First-principles data

| compound | space group | functional | result |
|---|---|---|---|
| ordered Mg0.25Zn0.75S | Pm | DFT-r2SCAN | bulk modulus 73 GPa |
| Ba2Cd(OH)6 | P21/c | DFT-r2SCAN | electron density of states mass 0.42 m_e; effective density of conduction states at 300 K 6.8e+18 per cm³; distance to the next conduction band 1.90 eV; hole mass 5.3 m_e; hole density of states mass 5.1 m_e; effective density of valence states at 300 K 2.9e+20 per cm³ |
| Y5GeS4 | I4/m | DFT-r2SCAN | quadrupole coupling size (S) 0.948 MHz; highest NQR line (S) 0.536 MHz |
| CsTlVCl6 | C2 | r²SCAN+U+rVV10 | magnetisation 0.041 T |